When WSTe (P6_3mc, #186) is calculated with GW (G₀W₀@PBE), the calculated smallest direct gap is 1.884 eV. When MgZn2O3 (P-3m1) (+4.5% biaxial strain in the (0001) plane) is calculated with DFT (PBEsol), the static dielectric constant is 27. We ran DFT (PBE) on a free-standing 2D crystal of ordered Hf0.5Ti0.5Se2 and found that its lattice constant a is 3.662 Å, its lattice constant b is 6.343 Å, its mean distance to the nearest neighbour is 2.605 Å, its height between the outermost atoms is 3.172 Å, its shortest distance from Hf to its first shell of neighbours is 2.665 Å and its longest distance from Hf to its first shell of neighbours is 2.668 Å. When ordered Mg0.2Zn0.8O (C2/m, #12) is calculated with DFT (PBEsol) (remark: without LO-TO splitting), the highest zone-center phonon is 506 cm-1.